Simulation summary

Compound	Space group	System	Method	Remark	Result	observed
Pd3PtRb2Se6	P-3m1	-	DFT-HSE06	-	calculated band gap 1.9 eV	-
pyrochlore Lu2O7Sn2	-	carriers: holes	HSE06 with spin-orbit coupling where it matters, averaged at 300 K	-	mean hole mass in HSE06 2.10 mₑ	-
La2ThO4Te	P4/mmm	-	Meep, on r2SCAN+rVV10 with the gap of HSE06	-	efficiency of a flat lens's zone at 532 nm 62 %	-
CsCuSe3Zr	Cmcm	-	DFT-HSE06	-	calculated band gap 1.0 eV	-
N4SiSnZn2	I-4	-	DFT-HSE06	-	net magnetic moment 0.0 μB per atom	-
AgAuGa2Te4	Pc	-	r2SCAN+rVV10	-	net magnetic moment 0.0 μB per atom	-
BeGe3Ni8	Pm	(100) surface plane, no spin	DFT-r2SCAN	-	surface energy 1.8 J/m²	-
Ag2As2GaO10V	Pna21	-	r2SCAN+rVV10	-	volume 13 Å³ per atom	-
B2O3	Pbcn	temperature: 300	DFT-r2SCAN	-	lattice thermal conductivity along c at 300 K by the Boltzmann equation in r2SCAN 83.61 W/(m K)	B2O3 (amorphous): thermal conductivity = 0.52 W/(m K) (298 K, hot-wire)
Be2Ti	P6/mmm	no spin	DFT-r2SCAN	-	density 3.21 g/cm³; cohesive energy 4.26 eV/atom; states at Fermi level 0.586 per eV per atom	Be2Ti (Fd-3m): density = 3.23 g/cm³
Cl3RbZn	Cmcm	-	DFT-r2SCAN	-	density 2.87 g/cm³; energy above competing phases 43 meV/atom; cohesive energy 2.95 eV/atom	-
AlN2Y	P3121	-	DD-RSH-CAM with spin-orbit coupling	-	calculated band gap 4.8 eV	-
GaSiAsSe	R3m	carriers: holes	PBEsol, with HSE06's band energies	-	acoustic phonons' share of the holes' resistance, to the nearest 5% 20 %; holes' density-of-states mass on HSE06's bands 0.50 mₑ	-
AlTaO4	Pbcn	-	r2SCAN, quasi-harmonic to first order	-	mean linear thermal expansion at 300 K by r2SCAN 4.4 10⁻⁶/K; mean linear thermal expansion from 300 to 1000 K by r2SCAN 5.8 10⁻⁶/K; mean Grüneisen parameter at 300 K by r2SCAN 1.17; thermal pressure coefficient at 300 K by r2SCAN 3.35 MPa/K	-
Ba4AgHgGeAs	P4/mmm	(101) surface	r2SCAN+rVV10	-	ionization potential 2.7 eV	-
Ba2CdNbO6	Fm-3m	(210) surface plane	DFT-r2SCAN	-	surface energy 0.9 J/m²	-
AsCuTe2	C2/m	-	r2SCAN+rVV10	-	formation energy 0.0 eV per atom	-
Al2Au3CuGa2Te8	P-4	-	r2SCAN's bands fitted to HSE06's (with spin-orbit coupling)	-	band gap of the bands used, in HSE06 with spin-orbit coupling 0.78 eV	-
chalcopyrite As2MgSn	I-42d	(110) surface plane	r2SCAN+rVV10	-	ionization potential 5.4 eV	-
Ca4IrLa	I4/m	-	DFT-r2SCAN	-	calculated band gap 0.0 eV	-
BaMg2BiSb	P3m1	temperature: 300, bands: hse06, carriers: electrons, doping: 19	strained cells' stresses (r2SCAN)	-	longitudinal modulus, as AMSET was given it 72 GPa	-
Al2CO	I-42d	temperature: 300	DFT-r2SCAN	-	lattice thermal conductivity in its best direction at 300 K by the Boltzmann equation in r2SCAN 46.08 W/(m K); mean lattice thermal conductivity with one isotope of each element at 300 K by the Boltzmann equation in r2SCAN 41.26 W/(m K); share of the heat-carrying phonons' scattering that is by four-phonon collisions at 300 K by the Boltzmann equation in r2SCAN 5.8 %; free path beyond which half of the heat is carried at 300 K by the Boltzmann equation in r2SCAN 38.1 nm; lattice thermal conductivity along a at 300 K by the Boltzmann equation in r2SCAN 38.76 W/(m K); lattice thermal conductivity along b at 300 K by the Boltzmann equation in r2SCAN 38.76 W/(m K)	-
MnAlSi	P4/nmm	-	HSE06 with spin-orbit coupling where it matters, at 300 K	-	density-of-states mass of the electrons in HSE06 5.61 mₑ	-
O16Se7Sr2	P1	-	DFT-r2SCAN	-	formation energy -1.2 eV per atom	-
Cu2La2O5	Pbam	-	DFT-r2SCAN	-	shear modulus 61 GPa; Young's modulus 159 GPa	-
Pb2HfTiO6	P4mm	-	DFT-r2SCAN	-	net magnetic moment 0.0 μB per atom	-
BeRuSi	I4mm	-	HSE06 with spin-orbit coupling where it matters, over all directions	-	mean electron effective mass 0.66 electron masses	-
KWO3	Pm-3m	-	DFT-r2SCAN	-	least plasma energy over polarisations 5.32 eV; ratio of the second-greatest to the greatest of the three principal plasma energies 1; share of sunlight that a flat surface absorbs 26 %; transmittance of daylight through a film 10 nm thick 95 %; plasmonic quality −ε1/ε2 at 633 nm 7.78; reflectance at 633 nm 90 %	-
AlGeO3	P-31m	temperature: 300, mass of: Al, mass: 52.0	Boltzmann equation in the hybrid HSE06, with Al's mass set to 52	-	mean lattice thermal conductivity at 300 K by the Boltzmann equation in HSE06, with one element's mass changed 40.58 W/(m K); lattice thermal conductivity in its best direction at 300 K by the Boltzmann equation in HSE06, with one element's mass changed 46.27 W/(m K); lattice thermal conductivity in its worst direction at 300 K by the Boltzmann equation in HSE06, with one element's mass changed 29.21 W/(m K); ratio of the best direction's lattice thermal conductivity to the worst's at 300 K by the Boltzmann equation in HSE06, with one element's mass changed 1.58; mean lattice thermal conductivity with one isotope of each element at 300 K by the Boltzmann equation in HSE06, with one element's mass changed 41.47 W/(m K); mean width of the phonons, as a share of their frequency, at 300 K by the Boltzmann equation in HSE06, with one element's mass changed 0.76 %	-
O3PRb	P-421c	temperature: 300	DFT-r2SCAN	-	lattice thermal conductivity along c at 300 K by the Boltzmann equation in r2SCAN 0.48 W/(m K)	-
CaO6Ru2	P-31m	-	Boltzmann equation in r2SCAN	without scattering by spins	ratio of the best direction's lattice thermal conductivity to the worst's at 300 K by the Boltzmann equation in r2SCAN 2.23; lattice thermal conductivity in its worst direction at 300 K by the Boltzmann equation in r2SCAN 4.73 W/(m K); mean lattice thermal conductivity at 300 K by the Boltzmann equation in r2SCAN 8.60 W/(m K)	-
AlAsZr	P4/nmm	-	DFT-r2SCAN	-	formation energy -0.7 eV per atom	-